GGA-PBE predicts that simple cubic Ge (space group Pm-3m) (remark: doubtful) has an electronic density of states near the Fermi level (within about 0.2 eV) of 0.492 states/eV per atom and a mean Fermi velocity ⟨vF⟩ of 13.88 10⁵ m/s.
SevenNet-0 (machine-learned potential) predicts that a sheet of WReS4 has a ΔEf of -0.7 eV per atom.
SevenNet-l3i5 (machine-learned potential) gives CrWN2 (space group P-3m1, No. 164) (+2% axial strain in the [0001] direction) a V/N of 9 Å3/atom.
GGA-PBEsol gives CuAuBrI (space group Pmm2, No. 25) (1.5 GPa) an a-axis length of 4.159 Å, a cell parameter along the b axis of 4.211 Å, a lattice parameter c of 6.008 Å, a density of 7.374 g/cm3, a ⟨dNN⟩ of 2.519 Å and a shortest Cu–X distance (X in the first shell) of 2.436 Å.